Computed values

1. In₄Sc₃La₂ (No. 14): DFT (r2SCAN) principal EFG component V_zz at the La site 6.19 ×10²¹ V/m², asymmetry parameter of the electric field gradient at La 0.17, abs(C_Q) for La 30.8 MHz, highest nuclear quadrupole resonance frequency of lanthanum 6.59 MHz
2. IrRuCoW (No. 47): DFT (r2SCAN) volume scaling exponent of the magnetic moment 7.11, bulk modulus B 302 GPa
3. Zn₃Rh₂Y (No. 63): DFT (r2SCAN) formation energy from the elements -0.5 eV/atom
4. Sb₄Te₂S (No. 166): r²SCAN+rVV10 elastic constant C11 88.8 GPa, elastic constant C12 23.8 GPa, elastic constant C13 22.8 GPa, elastic constant C33 24.8 GPa, elastic constant C44 23.2 GPa, elastic constant C14 13.6 GPa